First-principles data

formula	system	theory	remark	result
single oxygen vacancy with an added NH unit near the amorphous Al2O3/amorphous InGaZn4O7 heterointerface	0.2 Å from interface 1 on the amorphous Al2O3 side	HISS	one site in one model; a metastable level in HSE06; the glass itself may hold the carrier; the passivant doesn't stay bonded at the defect; the same calculation in HSE06 missed its lab check	-1/-2 trap level above the valence band edge of amorphous InGaZn4O7 2.66 eV
V_O + H near the interface of a-HfO2 on a-InGaZn4O7	0.1 Å from interface 2 on the amorphous InGaZn4O7 side	TASK	one site in one model; the glass itself may hold the carrier; the passivant doesn't stay bonded at the defect; includes a wider rearrangement of the stack; its depth differs with its charge; the same calculation in HSE06 missed its lab check	+3/+1 trap level above the valence band edge of amorphous InGaZn4O7 2.16 eV